Calculated properties

- As1 Ba2 Ga2 P1 Rh4 (No. 38): BLYP (remark: doubtful: it includes the strain energy of another functional's geometry) energy of mixing from BaRh2GaAs and BaRh2GaP in the I4mm structure 1.520 meV/atom